Simulation summary

Within r²SCAN+rVV10, a sheet of Mn2GeI6 is found to have a calculated max. energy gap near EF of 2.636 eV and a calculated energy of the lowest unoccupied state relative to the highest occupied state of 2.636 eV. An iron dopant on a manganese site (Fe_Mn) in MnCo2 (Fd-3m) (1 in 8) was studied in MVS, where its density of states N(E) averaged over approximately EF ± 0.4 eV equals 0.807 states/eV per atom, its electron spin polarization in an energy window around EF equals -66.41 %, its net μ_spin per cell equals 57.98 Bohr magnetons and its highest spin moment of any atom equals 3.630 Bohr magnetons. A (11-20)-oriented surface of RhTeS2 (R-3m) (7.1 Å film) was studied in r²SCAN+D3(BJ)-ATM+SOC, where its E_vac − EF equals 5.10 eV. Within HSE06, KLaTi2O6 (C2/m) is found to have a calculated max. energy gap near EF of 5.201 eV and a calculated energy of the lowest unoccupied state relative to the highest occupied state of 5.201 eV.